{"compound": "zinc selenide", "system": "germanium replacing zinc (GeZn), [defect] = 1×10²⁰ cm⁻³, q = +2, ignoring scattering from mobile carriers", "method": "PBEsol (partly with r2SCAN force constants) + T-matrix and Boltzmann transport", "remark": "the same calculation in r2SCAN missed its lab check on dopants that give free carriers; the defect's scattering is probably a little low; the change in the bonds probably reaches beyond the atoms calculated", "lattice thermal conductivity (LTC) at T = 200 K [W m-1 K-1]": 23.1, "lattice thermal conductivity (LTC) at T = 400 K [W m-1 K-1]": 11.3, "lattice thermal conductivity (LTC) at T = 600 K [W m-1 K-1]": 7.14}
{"compound": "magnesium oxide", "system": "palladium replacing magnesium (PdMg), neutral charge state, spin moment 2 μ_B, defect density 1×10²⁰ cm⁻³", "method": "HSE06 (partly with r2SCAN force constants) + T-matrix and Boltzmann transport", "remark": "the same calculation in r2SCAN missed its lab check; leaves out scattering by the defect's spin or reorientation", "lattice thermal conductivity (LTC) at T = 200 K [W m-1 K-1]": 60.2, "lattice thermal conductivity (LTC) at T = 400 K [W m-1 K-1]": 32.0, "lattice thermal conductivity (LTC) at T = 600 K [W m-1 K-1]": 21.1}
{"compound": "tetragonal rutile tin dioxide", "system": "selenium replacing oxygen (SeO), charge state 0, optimized geometry with off-center Se, 1E20 defects/cc, directional average", "method": "r2SCAN + T-matrix and Boltzmann transport", "remark": "this method missed its lab check", "lattice thermal conductivity (LTC) at T = 200 K [W m-1 K-1]": 46.5, "lattice thermal conductivity (LTC) at T = 400 K [W m-1 K-1]": 24.6, "lattice thermal conductivity (LTC) at T = 600 K [W m-1 K-1]": 16.9}
{"compound": "zinc-blende GeSi", "space_group": "F-43m", "system": "Fe on Si's site, ordered model, charge -2, 4 unpaired electrons, no free-carrier scattering, 1e20 defects/cm³", "method": "r2SCAN + T-matrix and Boltzmann transport", "remark": "this method missed its lab check on dopants that give free carriers; leaves out scattering by the defect's spin or reorientation; the real, disordered material conducts heat much less well", "lattice thermal conductivity (LTC) at T = 200 K [W m-1 K-1]": 65.4, "lattice thermal conductivity (LTC) at T = 400 K [W m-1 K-1]": 38.3, "lattice thermal conductivity (LTC) at T = 600 K [W m-1 K-1]": 28.8}
{"compound": "bixbyite indium oxide", "space_group": "Ia-3", "system": "interstitial nickel (Ni_i), defect charge +2, spin moment 2 μ_B, concentration 1·10²⁰ cm⁻³, neglecting scattering by free electrons and holes", "method": "HSE06 (partly with r2SCAN force constants) + T-matrix and Boltzmann transport", "remark": "the same calculation in r2SCAN missed its lab check on dopants that give free carriers; the defect's scattering is probably a little low; leaves out scattering by the defect's spin or reorientation", "lattice thermal conductivity (LTC) at T = 200 K [W m-1 K-1]": 17.1, "lattice thermal conductivity (LTC) at T = 400 K [W m-1 K-1]": 8.22, "lattice thermal conductivity (LTC) at T = 600 K [W m-1 K-1]": 5.72}
{"compound": "zinc telluride", "system": "germanium replacing zinc (GeZn), uncharged defects, concentration 1×10^20 cm^-3", "method": "PBEsol (partly with r2SCAN force constants) + T-matrix and Boltzmann transport", "remark": "the same calculation in r2SCAN missed its lab check; from a small supercell, whose images affect the defect strongly", "lattice thermal conductivity (LTC) at T = 200 K [W m-1 K-1]": 9.84, "lattice thermal conductivity (LTC) at T = 400 K [W m-1 K-1]": 5.64, "lattice thermal conductivity (LTC) at T = 600 K [W m-1 K-1]": 3.93}
{"compound": "β-silicon nitride", "system": "gallium replacing silicon (GaSi), charge state 0, 1 unpaired electron, defect density 1e20 cm⁻³, isotropic average", "method": "HSE06 (partly with r2SCAN force constants) + T-matrix and Boltzmann transport", "remark": "the same calculation in r2SCAN missed its lab check; leaves out scattering by the defect's spin or reorientation; may not be converged in the phonon mesh; this method makes the pure crystal's conductivity far too high", "lattice thermal conductivity (LTC) at T = 200 K [W m-1 K-1]": 115, "lattice thermal conductivity (LTC) at T = 400 K [W m-1 K-1]": 63.8, "lattice thermal conductivity (LTC) at T = 600 K [W m-1 K-1]": 46.3}
{"compound": "rutile germanium dioxide", "system": "interstitial hydrogen (H_i), direction-averaged, q = +1, n_def = 1e20 cm⁻³, carrier-phonon scattering not included", "method": "r2SCAN + T-matrix and Boltzmann transport", "remark": "this method missed its lab check on dopants that give free carriers; the defect's scattering is probably a little low", "lattice thermal conductivity (LTC) at T = 200 K [W m-1 K-1]": 83.0, "lattice thermal conductivity (LTC) at T = 400 K [W m-1 K-1]": 34.8, "lattice thermal conductivity (LTC) at T = 600 K [W m-1 K-1]": 22.1}
{"compound": "indium arsenide", "system": "interstitial magnesium (Mg_i), [defect] = 1×10²⁰ cm⁻³, q = +2, ignoring scattering from mobile carriers", "method": "r2SCAN + T-matrix and Boltzmann transport", "remark": "this method missed its lab check on dopants that give free carriers; the defect's scattering is probably a little low; the host's gap nearly or wholly closes in this functional", "lattice thermal conductivity (LTC) at T = 200 K [W m-1 K-1]": 24.7, "lattice thermal conductivity (LTC) at T = 400 K [W m-1 K-1]": 12.7, "lattice thermal conductivity (LTC) at T = 600 K [W m-1 K-1]": 8.24}
{"compound": "boron nitride", "space_group": "F-43m", "system": "hydrogen replacing nitrogen (HN), 1 x 10^20 uncharged defects per cm³, hydrogen relaxed away from the ideal site", "method": "HSE06 (partly with r2SCAN force constants) + T-matrix and Boltzmann transport", "remark": "the same calculation in r2SCAN missed its lab check; from a small supercell, whose images affect the defect strongly; rough, as a distortion around the defect is nearly unstable", "lattice thermal conductivity (LTC) at T = 200 K [W m-1 K-1]": 521, "lattice thermal conductivity (LTC) at T = 400 K [W m-1 K-1]": 264, "lattice thermal conductivity (LTC) at T = 600 K [W m-1 K-1]": 228}
{"compound": "ZnInGaO4", "space_group": "R3m", "system": "Ag on In's site, ordered model, neutral, 2 unpaired electrons, 1e20 defects/cm³, averaged over directions", "method": "r2SCAN + T-matrix and Boltzmann transport", "remark": "this method missed its lab check; leaves out scattering by the defect's spin or reorientation; the change in the bonds probably reaches beyond the atoms calculated; the real, disordered material conducts heat much less well", "lattice thermal conductivity (LTC) at T = 200 K [W m-1 K-1]": 39.0, "lattice thermal conductivity (LTC) at T = 400 K [W m-1 K-1]": 16.2, "lattice thermal conductivity (LTC) at T = 600 K [W m-1 K-1]": 10.1}
{"compound": "gallium nitride", "system": "interstitial iron (Fe_i), defect conc. 1E20/cm3, q = +2, 4 unpaired e⁻, directional avg., excl. free-carrier scattering", "method": "HSE06 (partly with r2SCAN force constants) + T-matrix and Boltzmann transport", "remark": "the same calculation in r2SCAN missed its lab check on dopants that give free carriers; the defect's scattering is probably a little low; leaves out scattering by the defect's spin or reorientation; the force constants are rough", "lattice thermal conductivity (LTC) at T = 200 K [W m-1 K-1]": 130, "lattice thermal conductivity (LTC) at T = 400 K [W m-1 K-1]": 71.2, "lattice thermal conductivity (LTC) at T = 600 K [W m-1 K-1]": 52.3}